Calculated properties

Task: estimate the harmonic transition-state theory on rev-vdW-DF2 result for the reaction Ru(Cp)* + H* → Ru* + CpH* on Ru(10-15) (remark: this method missed its lab check on barriers; the saddle is only one stage's, and another may be higher; the barrier may be far too high, as the path may not begin at the reactant's lowest pose; DFT didn't follow the whole path).
Answer: log10(k_f/s⁻¹) at 200 °C, per site at unit coverages -3.9, log10(k_f/s⁻¹) at 300 °C, per site at unit coverages -1.0, log10(k_f/s⁻¹) at 400 °C, per site at unit coverages 1.1 and log10 of the site-normalized backward rate constant in s⁻¹ at unit coverages, 300 °C 7.0

Q: What does harmonic transition-state theory on optB88-vdW//rev-vdW-DF2 give for the reaction MoO2Cl2* → MoO2Cl* + Cl* on Mo(110) precovered with 10.7 NH per nm² (1.12 nm² cell) (remark: the same calculation in rev-vdW-DF2 missed its lab check on clean surfaces' barriers; the layer rearranges into a higher form than its reference, and a lower one may exist; only an estimate, as no saddle converged; may be too fast, as any rise to the separated fragments isn't counted)?
A: The log10 k_fwd (s⁻¹) at 200 °C is 4.1, the log10 k_fwd (s⁻¹) at 300 °C is 5.7, the log10 k_fwd (s⁻¹) at 400 °C is 6.9 and the log10 of the unblocked reaction probability per gas-surface encounter at 300 °C (no blocking by the layer) is 0.0.